Computed values

GGA-PBEsol gives AlInGa2Sb2As2 (space group Pm) a calculated VBM–CBM gap of 0.00 eV.
GGA-PBEsol gives Hf2N2S (space group P6_3/mmc) a unit cell dimension a of 3.557 Å, a c lattice constant of 12.63 Å, a density of 10.01 g/cm³, an average nearest-neighbor distance of 2.234 Å and a minimum nearest-neighbour distance of 2.099 Å.
LDA gives As_C (site 2 of 3) in moissanite-6H (carborundum) (16.7% As) a calculated occupied-unoccupied gap of 0.000 eV.
LDA predicts that a (001) slab of wolframite-type scandium orthotantalate (10.2 Å film) has a calculated VBM–CBM gap of 3.23 eV.